First-principles data

crystal & symmetry & case & functional & result \\
\hline
SbSCl & C2/m & - & LDA & computed smallest direct gap 1.579 eV \\
Al2AsSb & Pmn21 & at 6 GPa & r2SCAN+D3(BJ) & computed band gap 1.04 eV \\